w-aluminum nitride, vanadium replacing aluminum, charge -1, spin 3/2, about C1 symmetry, nucleus: Al with 4 N at 1.86 to 1.91 Å, 3.03 Å from the atom with the most spin; PBEsol on HSE06 geometries (remark: the isotropic part lacks core polarization); isotropic ²⁷Al HFCC 6.04 MHz; ²⁷Al dipolar hyperfine coupling b (A$_∥$ = a$_{iso}$ + 2b) 0.59 MHz
alpha-aluminum oxide, gallium replacing aluminum complexed with a copper interstitial defect, charge +3, spin 1, about C1 symmetry, nucleus: Al with 6 O at 1.80 to 1.99 Å and 1 Cu at 2.28 Å, 2.28 Å from the atom with the most spin; PBEsol on HSE06 geometries (remark: the isotropic part lacks core polarization); isotropic ²⁷Al HFCC -4.76 MHz; ²⁷Al dipolar hyperfine coupling b (A$_∥$ = a$_{iso}$ + 2b) 0.64 MHz